| compound | case | theory | remark | core-level Ga 2p binding-energy shift (relative to its element's mean in the defect-free film, mean over 7 sites where that is Ga) [eV] | core-level Ga 2p binding-energy shift (relative to its element's mean in the defect-free film, lowest of 7 sites where that is Ga) [eV] | core-level Ga 2p binding-energy shift (relative to its element's mean in the defect-free film, highest of 7 sites where that is Ga) [eV] |
|---|---|---|---|---|---|---|
| InGaZnO4 (amorphous, low density, 5.24 g/cm³) | metal atom (of those within 4 Å) whose 1s level changes most at an O vacancy (charge +2) | HSE06 ΔSCF on r2SCAN geometries | not checked against measurements; a learned potential made the glass; without the cell's charged background, about 0.2 eV higher per unit of positive charge; some sites include a lasting rearrangement of the glass | 0.68 | -0.59 | 1.79 |